Simulation summary

interstitial H at the Σ9 (221)[1-10] symmetric tilt grain boundary in diamond-cubic Si, charge state 0, one solute atom per 1.33 nm² by HSE06 (remark: not checked against measurements) → segregation energy from an interstitial site in bulk Si (negative if bound) (most stable site) -0.25 eV